| crystal | system | method | remark | initial-state Zn 1s core-level shift (CLS) from the mean Zn binding energy in the defect-free film [eV] | Zn 1s BE shift (initial state only, same atom, defective minus pristine) [eV] |
|---|---|---|---|---|---|
| amorphous InGaZnO4 of low density (5.53 g/cm³) | Zn atom (bonded to 4 O; 2.51 Å from the defect) at interstitial H (charge +1; as a hydroxyl; nearest metals Zn at 2.5 Å, Zn at 2.5 Å, In at 2.8 Å, Zn at 3.4 Å and In at 3.5 Å) | r²SCAN | not checked against measurements; a learned potential made the glass; without the cell's charged background, about 0.2 eV higher per unit of positive charge; with the core hole its sign may differ | -0.12 | 0.51 |